At the PET-OMat-S (machine-learned potential) level, the (100) surface of Cd2Zn3S4Se (Imm2) (7.9 Å film) shows an E_surf of 0.3 J m⁻². At the DFT (PBEsol) level, the (001) surface plane of VOF (Pnma, no. 62) (10.3 Å thick layer) shows an E_surf of 1.7 J m⁻². According to r2SCAN meta-GGA, the (100) surface of CaGa2Al2 (P4/nmm) (4.3 Å film) has an E_surf of 0.9 J m⁻². At the MACE-MPA-0 (machine-learned potential) level, the (001) surface plane of Ga2Pt4Sr (P42/mnm, no. 136) (4.0 Å thick layer) shows an E_surf of 1.2 J m⁻². According to TM, the (11-20) surface plane of AlZn3 (R-3m, no. 166) (8.4 Å thick layer) (remark: doubtful: it includes the strain energy of another functional's geometry) has an E_surf of 1.2 J m⁻². At the r2SCAN meta-GGA level, the (10-10) surface plane of PdTiSi (P-62m, no. 189) (3.7 Å thick layer) shows an E_surf of 2.1 J m⁻². At the MACE-MPA-0 (machine-learned potential) level, the (11-20) surface plane of Ga4HgAs4S (R3m, no. 160) (4.0 Å thick layer) (remark: doubtful: the cells may differ in a second way, such as a distortion that only some of them made, so their differences needn't come from the stated change) shows an E_surf of 0.4 J m⁻². At the r2SCAN meta-GGA level, the (010) surface plane of VTa2O6 (C2/m, no. 12) (3.7 Å thick layer) shows an E_surf of 1.0 J m⁻². At the r2SCAN meta-GGA level, the (100) surface plane of RuSrPF (P4/nmm, no. 129) (6.0 Å thick layer) shows an E_surf of 1.4 J m⁻². At the PET-OMat-S (machine-learned potential) level, the (11-20) surface plane of PdCeP (P63/mmc, no. 194) (4.1 Å thick layer) shows an E_surf of 1.0 J m⁻². At the PET-MAD-S 1.6 (machine-learned potential) level, the (110) surface plane of PdFr2H6 (Fm-3m, no. 225) (9.6 Å thick layer) shows an E_surf of 0.2 J m⁻². At the HSE06 hybrid DFT level, the (110) surface plane of Al5TaTi4 (P2/m, no. 10) (10.3 Å thick layer) (remark: doubtful: it includes the strain energy of another functional's geometry) shows an E_surf of 2.3 J m⁻². At the PET-OMAD-S (machine-learned potential) level, the (10-10) surface plane of In3CuPd2La3 (P-62m, no. 189) (6.6 Å thick layer) shows an E_surf of 1.1 J m⁻². At the DFT (PBEsol) level, the (110) surface of Nb3Ag2 (I4/mmm) (4.7 Å film) shows an E_surf of 1.8 J m⁻². At the r2SCAN meta-GGA level, the (010) surface plane of Al2ZnAu2 (Pmmn, no. 59) (10.8 Å thick layer) shows an E_surf of 1.0 J m⁻². According to MACE-MPA-0 (machine-learned potential), the (110) surface plane of Nb5S2 (I4/mmm, no. 139) (4.7 Å thick layer) has an E_surf of 1.4 J m⁻². According to LDA+SOC, the (010) surface plane of Cu3ZrHf (Cmcm, no. 63) (12.6 Å thick layer) (remark: doubtful: it includes the strain energy of another functional's geometry) has an E_surf of 2.0 J m⁻². At the HSE06 hybrid DFT level, the (110) surface plane of ZnCr4V5 (P4/mmm, no. 123) (4.1 Å thick layer) (remark: doubtful: it includes the strain energy of another functional's geometry) shows an E_surf of 2.9 J m⁻². At the DFT-LDA level, the (100) surface plane of Cu7Ag (I4/mmm, no. 139) (9.1 Å thick layer) (remark: doubtful: it includes the strain energy of another functional's geometry) shows an E_surf of 1.8 J m⁻². At the HSE06 hybrid DFT level, the (100) surface plane of GaFrSSe (P-1, no. 2) (5.5 Å thick layer) shows an E_surf of 0.3 J m⁻². At the GAM level, the (11-20) surface plane of SnZrScC (P63mc, no. 186) (8.3 Å thick layer) (remark: doubtful: it includes the strain energy of another functional's geometry) shows an E_surf of 1.8 J m⁻². According to DFT (PBEsol), the (110) surface plane of Ru2MnTa3 (P4/mmm, no. 123) (4.3 Å thick layer) has an E_surf of 2.6 J m⁻². According to vdW-DF3-opt1, the (100) surface plane of In2ScYN4 (I-4m2, no. 119) (4.7 Å thick layer) (remark: doubtful: it includes the strain energy of another functional's geometry) has an E_surf of 1.1 J m⁻². At the DFT-LDA level, the (100) surface plane of PbSbO2I (Cmcm, no. 63) (5.7 Å thick layer) (remark: doubtful: it includes the strain energy of another functional's geometry) shows an E_surf of 0.6 J m⁻².